Computed values

crystal & symmetry & method & result \\
\hline
monoclinic CuF$_{2}$MoO$_{3}$ & No. 11 & r²SCAN & effective mass of holes in the a direction 4.0 m0; effective mass of holes in the b direction 47 m0 \\
hexagonal H$_{2}$I$_{4}$LaY & No. 187 & r²SCAN+rVV10 & hole effective mass in the ab plane 1.6 m0; c-axis hole effective mass 46 m0 \\
triclinic Tl$_{2}$Zn(H$_{2}$P$_{2}$O$_{7}$)$_{2}$·2H$_{2}$O & No. 2 & r²SCAN & hole mass m$_{h}$ at 8° off the b-axis 2.3 m0; m$_{h}$* at 11° from [10$\bar{1}$] 9.3 m0; m$_{h}$* at 15° from [101] 21 m0 \\
BaSnTeO6 & P312 & r²SCAN & hole effective mass in the ab plane 6.6 m0; c-axis hole effective mass 4.1 m0 \\
triclinic C$_{24}$H$_{30}$S$_{2}$Se$_{4}$ & No. 2 & r²SCAN+rVV10 & m$_{h}$* at 10° from [101] 0.92 m0; m$_{h}$* at 19° from [10$\bar{1}$] 1.8 m0; hole mass m$_{h}$ at 6° off the b-axis 4.9 m0 \\
Ba4Ta2O9 & P63/m & r²SCAN & hole effective mass in the ab plane 6.7 m0; c-axis hole effective mass 6.2 m0 \\
BaAg2MnV2O8 & P-3 & r²SCAN+U & hole effective mass in the ab plane 9.7 m0; c-axis hole effective mass 13 m0 \\
AgBi3O4Cl2 & Amm2 & r²SCAN & effective mass of holes in the a direction 2.5 m0; effective mass of holes in the b direction 5.1 m0 \\
monoclinic Ti$_{2}$CoRhAs$_{2}$ (titanium cobalt rhodium arsenide) & No. 6 & r²SCAN & effective mass of holes in the b direction 0.70 m0; m* of holes at 4° from the a-axis 1.1 m0; hole eff. mass (4° from ab-plane normal) 8.0 m0 \\
trigonal Rb$_{3}$CaMg$_{2}$Br$_{9}$ (rubidium calcium magnesium bromide) & No. 164 & r²SCAN+rVV10 & hole effective mass in the ab plane 1.6 m0; c-axis hole effective mass 1.6 m0 \\
monoclinic Ba$_{5}$InTe$_{6}$ (barium indium telluride) & No. 12 & r²SCAN+rVV10 & hole mass 7° off the c-axis 4.9 m0; hole effective mass at 7° from the normal to the bc plane 5.8 m0; effective mass of holes in the b direction 6.5 m0 \\
Na3Ca2NbS6 & C2/m & r²SCAN & effective mass of holes in the a direction 0.80 m0; effective mass of holes in the b direction 0.86 m0; hole effective mass perpendicular to the ab plane 2.5 m0 \\
tetragonal AgCdCuSiTe$_{4}$ & No. 82 & r²SCAN+rVV10 & hole effective mass in the ab plane 0.53 m0; c-axis hole effective mass 0.45 m0 \\
orthorhombic H$_{4}$N$_{12}$P$_{6}$Sr & No. 42 & r²SCAN & effective mass of holes in the a direction 3.5 m0; effective mass of holes in the b direction 4.8 m0; c-axis hole effective mass 6.7 m0 \\
tetragonal CoGaRhO$_{4}$ (cobalt gallium rhodium oxide) & No. 91 & r²SCAN+U & hole effective mass in the ab plane 2.6 m0; c-axis hole effective mass 3.0 m0 \\
monoclinic In$_{2}$Li$_{2}$STe$_{3}$ & No. 5 & r²SCAN+rVV10 & m* of holes at 17° from the a-axis 0.23 m0; effective mass of holes in the b direction 1.1 m0; hole eff. mass (17° from ab-plane normal) 6.1 m0 \\
monoclinic Gd$_{2}$GeO$_{5}$ & No. 14 & r²SCAN & hole eff. mass (5° from ab-plane normal) 1.1 m0; effective mass of holes in the b direction 8.0 m0; m* of holes at 5° from the a-axis 15 m0 \\
trigonal AgF$_{6}$TeTl & No. 143 & r²SCAN & hole effective mass in the ab plane 12 m0; c-axis hole effective mass 13 m0 \\
monoclinic C$_{12}$H$_{18}$BrNO$_{3}$ & No. 4 & r²SCAN+rVV10 & effective mass of holes in the b direction 2.2 m0; m* of holes at 3° from the a-axis 8.1 m0 \\
monoclinic KCoSnO$_{4}$ (potassium cobalt tin oxide) & No. 10 & r²SCAN+U & m* of holes at 8° from the a-axis 1.4 m0; effective mass of holes in the b direction 3.2 m0; hole eff. mass (8° from ab-plane normal) 12 m0 \\
tetragonal Rb$_{2}$SrPa$_{2}$O$_{7}$ (rubidium strontium protactinium oxide) & No. 139 & r²SCAN & hole effective mass in the ab plane 4.0 m0; c-axis hole effective mass 12 m0 \\
monoclinic ClFeO$_{2}$ & No. 13 & r²SCAN+U & effective mass of holes in the b direction 0.61 m0; m* of holes at 3° from the a-axis 1.9 m0; hole eff. mass (3° from ab-plane normal) 3.2 m0 \\
orthorhombic Tm$_{2}$S$_{3}$ (thulium sulfide) & No. 62 & r²SCAN & c-axis hole effective mass 0.42 m0; effective mass of holes in the a direction 0.86 m0; effective mass of holes in the b direction 1.8 m0 \\
hexagonal Cu$_{6}$GeS$_{8}$W & No. 186 & r²SCAN & hole effective mass in the ab plane 1.7 m0; c-axis hole effective mass 1.3 m0 \\
monoclinic C$_{12}$H$_{18}$MoN$_{4}$O$_{4}$ & No. 9 & r²SCAN+rVV10 & effective mass of holes in the a direction 2.6 m0; effective mass of holes in the b direction 8.6 m0 \\
tetragonal Cl$_{4}$F$_{2}$K$_{2}$Pt & No. 139 & r²SCAN & hole effective mass in the ab plane 5.6 m0; c-axis hole effective mass 2.3 m0 \\
orthorhombic CrF$_{5}$NaORb$_{2}$ & No. 42 & r²SCAN+U & effective mass of holes in the b direction 6.3 m0; effective mass of holes in the a direction 8.6 m0 \\
rhombohedral Sr$_{3}$ZnNiO$_{6}$ (strontium zinc nickel oxide) & No. 167 & r²SCAN+U & hole effective mass in the ab plane 6.2 m0; c-axis hole effective mass 1.4 m0 \\
monoclinic NbVCo$_{2}$Si$_{2}$ (niobium vanadium cobalt silicide) & No. 6 & r²SCAN & m* of holes at 5° from the a-axis 1.1 m0; effective mass of holes in the b direction 1.2 m0; hole eff. mass (5° from ab-plane normal) 1.4 m0 \\
monoclinic TaVO$_{5}$ (tantalum vanadium oxide) & No. 14 & r²SCAN & effective mass of holes in the b direction 1.4 m0; hole mass 3° off the c-axis 5.1 m0; hole effective mass at 3° from the normal to the bc plane 19 m0 \\
CsLiVCl6 & P312 & r²SCAN+U+rVV10 & hole effective mass in the ab plane 10 m0; c-axis hole effective mass 21 m0 \\
Li2CoGaF8 & Cmmm & r²SCAN+U & effective mass of holes in the a direction 6.4 m0; effective mass of holes in the b direction 41 m0; c-axis hole effective mass 42 m0 \\